HfZrC2 (space group R-3m), +2% biaxial strain in the (0001) plane
functional: PET-MAD-S 1.6 (machine-learned potential)
remark: without LO-TO splitting
top zone-centre optical mode: 645 cm⁻¹

La3Ge2N3O4 (space group I-4m2)
functional: PBEsol
E_form: -1.89 eV per atom

AuAgCd2 (space group Fm-3m), on the lattice of AuAgZn2
functional: MACE-MPA-0 (machine-learned potential)
lowest ω_opt(Γ) (< 0 if imaginary): 132.1 cm⁻¹

PbSnSTe (space group R3m, no. 160)
functional: B3PW91
remark: doubtful: the step to a band edge, which was taken from another method's bands, may not hold here
calculated band gap: 0.98 eV

InB2AsBi2 (space group Cm, no. 8)
functional: PBE
cell volume per atom: 22.8 Å³/atom

Na2AgF4 (space group Cmmm, no. 65)
functional: PBEsol
cell volume per atom: 15.4 Å³/atom

Zn3S2Se (space group P3m1)
functional: HSE06@PBE
calculated band gap: 2.64 eV

Ag (space group Im-3m)
functional: rSCAN
remark: doubtful: it includes the strain energy of another functional's geometry
E − E_fcc: 25.90 meV per atom

TaMo2ReS8 (space group Pmm2)
functional: r²SCAN+D3(BJ)
distance from S to its farthest first-shell neighbor: 2.445 Å

Co7PtPd6 (space group P4/mmm), at 12 GPa
functional: PBEsol
net spin moment: 1.07 μ_B/atom

TaNb3N4 (space group C2)
functional: LDA
remark: doubtful: it includes the strain energy of another functional's geometry
E_form: -1.55 eV per atom

InGa3TeSe3 (space group P3m1, no. 156), +1.5% biaxial strain in the (0001) plane, other dimensions held
functional: PBE0
calculated E_g^dir: 1.545 eV

ordered Cs0.5Rb1.5Se3 (space group Cm, no. 8), -4.5% biaxial strain in the (001) plane
functional: PBEsol
cell volume per atom: 31.8 Å³/atom

Ga4TeSeS2 (space group Cm, no. 8)
functional: AM05
remark: doubtful: it includes the strain energy of another functional's geometry
E − E(Fmm2 ordering): -2.877 meV per atom

GeGa2Sb2S7 (space group P3m1)
functional: PBE
directionally averaged hole effective mass (harmonic mean): 0.676 m0

Ga2Al2P3Sb (space group Pm)
functional: BLYP
calculated E_g^dir: 0.777 eV

HfNbCN (space group R3m, no. 160), -1.5% uniaxial strain along [1-100]
functional: r2SCAN
electronic DOS in a window of about ±0.2 eV centered on the Fermi energy: 0.320 states/eV per atom
mean Fermi velocity ⟨v_F⟩: 6.811 10⁵ m/s
ΔE vs. the undeformed cell: 3.721 meV per atom
uniaxial stress (+ tensile, − compressive): -6.852 GPa

ReSTe (space group P63mc, no. 186)
functional: LDA
bulk modulus B_0: 70 GPa

hexagonal InGaO3
functional: PW91
calculated E_g^dir: 1.325 eV
experiment: InGaO3 (β-Ga2O3 type, C2/m): band gap 3.3 eV (approximate)

ordered PdSe1.5S0.5 (space group Pc, no. 7), at 3 GPa
functional: rev-vdW-DF2
electronic DOS in a window of about ±0.4 eV centered on the Fermi energy: 0.560 states/eV per atom

Al5P2As3 (space group R3m)
functional: PBE+D3
electron effective mass: 0.32 m0

ZrS2 (space group P-3m1)
functional: LDA
cell volume per atom: 21.1 Å³/atom

Fe2CoNiB4 (space group Pm), -1% biaxial strain in the (001) plane
functional: PBE
cell volume per atom: 7.8 Å³/atom

WMo2S4Se2 (space group P3m1), +2.25% uniaxial strain along [1-100], other dimensions held
functional: GFN1-xTB (tight binding)
remark: doubtful: it relaxed to a cell whose proportions differ from the given one's by over 8%
electron effective mass: 0.82 m0